First-principles data

Q: What does RPBE//r2SCAN+rVV10 give for the reaction O-Hf(C5H5)(NMe2)2* + O3 → O-Hf(C5H5)(NMe2)(NMeCH2-OOOH)* (oxidant's insertion; following O-H* + HfCp(NMe2)3 → O-Hf(C5H5)(NMe2)2* + HNMe2; the grafted Hf is bonded to two O of the surface) on hydroxylated m-HfO2(-111), OH_t = 2.3 nm⁻² and OH_br = 2.3 nm⁻² (t = terminal, br = bridging) (in-plane supercell area 1.31 nm²) (remark: not checked against measurements; a barrierless path may exist; a higher saddle may lie on the way; one determinant describes ozone poorly)?
A: The transition-state energy (relative to the separated reactants) is 0.30 eV and the reverse barrier is 1.66 eV.

Task: estimate the rev-vdW-DF2 on r2SCAN+rVV10 geometries result for the reaction Si-N + H2O → Si-OH + H-N of one molecule with one Si-N bond in vitreous Hf2Si2O5N2 (at one 1.78 Å bond picked for a low transition state and for a low product, with the attacked Si bonded to 3 O and 1 N, and the leaving N to 3 Si at angles of 116° and 120° to the bond) (remark: barely checked against measurements; a learned potential made the glass; probably about 0.2 eV too low, to judge by coupled cluster on molecules; the search is unsure in glasses with a metal).
Answer: transition-state energy (relative to the free gas and the empty glass) -0.12 eV and activation barrier (from the molecule's lowest state beside the bond) 0.13 eV

Task: estimate the r2SCAN+rVV10 result for the reaction Si-O + HCl → Si-Cl + H-O of one molecule with one Si-O bond in glassy phosphosilicate network of composition Si32P4O74 with 0.125 P atoms per Si (for cleavage of one 1.63 Å bond selected for a low transition-state energy, where the attacked Si has 4 O neighbors and the departing O has 2 Si neighbors, with an Si–O–Si angle of 127°) (remark: barely checked against measurements; the glass is a bond-switching model; probably about 0.2 eV too low, to judge by coupled cluster on molecules).
Answer: transition-state energy (relative to the free gas and the empty glass) 0.58 eV and activation barrier (from the molecule's lowest state beside the bond) 0.95 eV

Q: What does ωB97M-V//r2SCAN+rVV10 give for the reaction Mo(cht)(CO)3 → Mo(cht)(CO)2* + CO (Mo(cht)(CO)3 = tricarbonyl(cycloheptatriene)molybdenum) at a full inhibitor layer of acetic acid (bound by AcOH + OH* → C2H3O2* + H2O; 3.4 per nm²), less one molecule per cell, on a-SiO2 (4.1 OH/nm²) (in-plane cell area 1.45 nm²) (remark: not checked against measurements; from a constrained structure, not a true saddle; one patch of a glass that a learned potential made; the slab has a lower form)?
A: The transition-state energy (relative to the separated reactants) is 1.33 eV, the activation barrier (from the adsorbed state) is 2.16 eV and the shift of the transition-state energy by the inhibitor (inhibited less uninhibited surface, each at its best site) is 0.98 eV.

Task: estimate the optB88-vdW//r2SCAN+rVV10 result for the reaction O-H* + HfCl4 → O-HfCl3* + HCl at a full inhibitor layer of acetylacetone (enol) (bound by Hacac + OH* → C5H7O2* + H2O; 2.5 per nm²) on model ruthenium native oxide, disordered RuO2 on Ru(0001), OH density 3.8 per nm² (in-plane cell area 1.57 nm²) (remark: not checked against measurements; from a constrained structure, not a true saddle; its electronic state is in doubt; one patch of a glass that a learned potential made; the true top may be higher).
Answer: transition-state energy (relative to the separated reactants) -1.10 eV, activation barrier (from the adsorbed state) 0.65 eV and shift of the transition-state energy by the inhibitor (inhibited less uninhibited surface, each at its best site) -0.20 eV

Task: estimate the r2SCAN+rVV10 result for the reaction Mo(NMe2)4 → C8H23MoN4* + H* (by C-H scission; Mo(NMe2)4 = tetrakis(dimethylamido)molybdenum) at a full inhibitor layer of acetic acid (bound by AcOH → C2H3O2* + ½ H2; 7.4 per nm²) on W (110), bare (in-plane cell area 1.48 nm²) (remark: not checked against measurements; from a constrained structure, not a true saddle; the inhibitors move aside, over an unknown barrier).
Answer: transition-state energy (relative to the separated reactants) 4.11 eV, activation barrier (from the adsorbed state) 4.66 eV and shift of the transition-state energy by the inhibitor (inhibited less uninhibited surface, each at its best site) 8.50 eV

Q: What does r2SCAN+rVV10 give for the reaction Hf(NEtMe)4 → C12H31HfN4* + H* (by C-H scission; Hf(NEtMe)4 = tetrakis(ethylmethylamido)hafnium) at a full inhibitor layer of 3-hexyne (bound by hexyne → C6H9* + ½ H2; 3.2 per nm²) on bare Ru(0001) (1.57 nm² cell) (remark: not checked against measurements)?
A: The transition-state energy (relative to the separated reactants) is 1.15 eV, the activation barrier (from the adsorbed state) is 2.00 eV, the shift of the transition-state energy by the inhibitor (inhibited less uninhibited surface, each at its best site) is 4.60 eV and the reaction energy (from the separated reactants to the adsorbed products) is 0.45 eV.

Task: estimate the optB88-vdW//r2SCAN+rVV10 result for the reaction Hf(NMe2)4 → C8H23HfN4* + H* (by C-H scission; Hf(NMe2)4 = tetrakis(dimethylamido)hafnium) at a full inhibitor layer of butanal (bound by butanal → C4H7O* + H*; 3.8 per nm²), less one molecule per cell, on clean (001) surface of C54-TiSi2 (in-plane cell area 1.57 nm²) (remark: not checked against measurements; the inhibitors move aside, over an unknown barrier; the slab has a lower form).
Answer: transition-state energy (relative to the separated reactants) -0.05 eV, activation barrier (from the adsorbed state) 1.25 eV and shift of the transition-state energy by the inhibitor (inhibited less uninhibited surface, each at its best site) 2.25 eV

Q: What does PBE0-D3(BJ) on r2SCAN+rVV10 geometries give for the reaction Si-CH3 + H2O → Si-OH + CH4 of one molecule with one Si-CH3 bond in organosilicate glass (SiCOH) with two methyl groups to three Si (modelled as Si27C18O45H54) (at one 1.84 Å bond picked as typical, with the attacked Si bonded to 3 O and 1 C, and the leaving C to 3 H and 1 Si at angles of 109°, 110° and 113° to the bond) (remark: barely checked against measurements; the glass is a bond-switching model; probably about 0.2 eV too low, to judge by coupled cluster on molecules)?
A: The transition-state energy (relative to the free gas and the empty glass) is 1.86 eV and the activation barrier (from the molecule's lowest state beside the bond) is 2.19 eV.

Task: estimate the HSE06-D3(BJ)//r2SCAN+rVV10 result for the reaction O-H* + Ru(EtCp)2 → O-Ru(EtCp)* + EtCpH (Ru(EtCp)2 = bis(ethylcyclopentadienyl)ruthenium) at a full inhibitor layer of trimethoxy(propyl)silane (bound by Si(nPr)(OMe)3 + H* → SiC5H13O2* + CH4O; 2.0 per nm²), less one molecule per cell, on amorphous TiO2 with 4.1 OH per nm² (1.46 nm² cell) (remark: not checked against measurements; one patch of a glass that a learned potential made).
Answer: transition-state energy (relative to the separated reactants) 0.94 eV, activation barrier (from the adsorbed state) 2.04 eV, shift of the transition-state energy by the inhibitor (inhibited less uninhibited surface, each at its best site) 0.60 eV, reaction energy (from the separated reactants to the adsorbed products) -0.01 eV and reaction energy (from the separated reactants to the separated products) 1.70 eV

Q: What does r2SCAN+rVV10 give for the reaction RuO4 → RuO3* + O* at a full inhibitor layer of acetylacetone (enol) (bound by Hacac → C5H7O2* + ½ H2; 3.4 per nm²), less one molecule per cell, on bare TiN(100) (1.78 nm² cell) (remark: not checked against measurements; from a constrained structure, not a true saddle; its electronic state is in doubt; other bonds change too)?
A: The transition-state energy (relative to the separated reactants) is -6.99 eV and the shift of the transition-state energy by the inhibitor (inhibited less uninhibited surface, each at its best site) is -0.01 eV.

Task: estimate the optB88-vdW//r2SCAN+rVV10 result for the reaction W(CO)6 → W(CO)5* + CO at a full inhibitor layer of (dimethylamino)trimethylsilane (bound by SiMe3(NMe2) + H* → SiC3H9* + C2H7N; 2.7 per nm²) on amorphous Al2O3 with 7.2 OH per nm² (1.11 nm² cell) (remark: not checked against measurements; one patch of a glass that a learned potential made; the slab has a lower form).
Answer: transition-state energy (relative to the separated reactants) 2.13 eV, activation barrier (from the adsorbed state) 2.97 eV, shift of the transition-state energy by the inhibitor (inhibited less uninhibited surface, each at its best site) 1.74 eV, reaction energy (from the separated reactants to the adsorbed products) 1.93 eV and reaction energy (from the separated reactants to the separated products) 1.22 eV

Task: estimate the optB88-vdW//r2SCAN+rVV10 result for the reaction Ru(tmm)(CO)3 → C7H5O3Ru* + H* (by C-H scission; Ru(tmm)(CO)3 = tricarbonyl(trimethylenemethane)ruthenium) at a full inhibitor layer of bis(dimethylamino)dimethylsilane (bound by SiMe2(NMe2)2 → SiC6H17N2* + ½ H2; 0.7 per nm²) on Co (0001), bare (in-plane cell area 1.47 nm²) (remark: not checked against measurements).
Answer: transition-state energy (relative to the separated reactants) -1.39 eV, activation barrier (from the adsorbed state) 0.51 eV, shift of the transition-state energy by the inhibitor (inhibited less uninhibited surface, each at its best site) 0.58 eV and reaction energy (from the separated reactants to the adsorbed products) -1.85 eV

Task: estimate the rev-vdW-DF2 on r2SCAN+rVV10 geometries result for the reaction Si-CH3 + NH3 → Si-NH2 + CH4 of one molecule with one Si-CH3 bond in organosilicate glass (SiCOH) with one methyl group to three Si (modelled as Si30C10O55H30) (at one 1.84 Å bond picked for a low transition state, with the attacked Si bonded to 3 O and 1 C, and the leaving C to 3 H and 1 Si at angles of 107°, 113° and 114° to the bond) (remark: barely checked against measurements; the glass is a bond-switching model; probably about 0.2 eV too low, to judge by coupled cluster on molecules).
Answer: transition-state energy (relative to the free gas and the empty glass) 1.88 eV and activation barrier (from the molecule's lowest state beside the bond) 1.91 eV

Task: estimate the ωB97M-V//r2SCAN+rVV10 result for the reaction N-H* + HfCl4 → N-HfCl3* + HCl at a full inhibitor layer of butanal (bound by butanal → C4H8O*; 0.9 per nm²) on NH2/NH-terminated amorphous Si3N4 (4.3 NH2/nm², 4.3 NH/nm²) (in-plane cell area 1.16 nm²) (remark: not checked against measurements; from a constrained structure, not a true saddle; its edge-sharing tetrahedra may be unusually reactive; one patch of a glass that a learned potential made; the slab has a lower form).
Answer: transition-state energy (relative to the separated reactants) -1.25 eV, activation barrier (from the adsorbed state) 0.80 eV and shift of the transition-state energy by the inhibitor (inhibited less uninhibited surface, each at its best site) 0.07 eV

Q: What does rev-vdW-DF2//r2SCAN+rVV10 give for the reaction [C2H3O2]* + Hf(NO3)4 → NO3* + [C2H3O2]Hf(NO3)3* at a full inhibitor layer of acetic acid (bound by AcOH → C2H3O2* + ½ H2; 6.7 per nm²), less one molecule per cell, on Cu (111), bare (in-plane cell area 1.48 nm²) (remark: not checked against measurements; from a constrained structure, not a true saddle; the top may be a constrained point on the way into the layer)?
A: The transition-state energy (relative to the separated reactants) is -0.35 eV.